First-principles data

Formula  Space group  System  Functional  Remark  Result
Rh2Co3Ni  C2/m  +2% uniaxial strain along [001], other dimensions held  HSE12s  -  net magnetic moment μ 1.68 μB per atom
Fr2RbBiH5F  I4mm  -  HSE12  doubtful  harmonic mean of the directional hole effective masses 1.810 m_0
AlAsIn<sub>4</sub>P<sub>4</sub>  Imm2  -  PBEsol  -  bulk modulus B 68 GPa
BrCsI<sub>3</sub>PbRb  Imm2  -  TASK  -  harmonic mean of the directional hole effective masses 0.352 m_0
BaO<sub>6</sub>WZr  P312  -  HSE06  -  lowest zone-center optical phonon frequency (negative if imaginary) 48.22 cm-1
Y2SiTe  I41/amd  on the lattice of Y2SiSe  LAK  -  density of states within about 0.2 eV of the Fermi energy 0.138 states/eV per atom
As<sub>3</sub>Ca<sub>4</sub>Na<sub>4</sub>P  P-43m  -  PBEsol  doubtful  harmonic mean of the directional hole effective masses 2.811 m_0
AgSc<sub>5</sub>Se<sub>8</sub>  F-43m  -  r2SCAN+D3(BJ)-ATM  -  formation enthalpy -1.75 eV atom⁻¹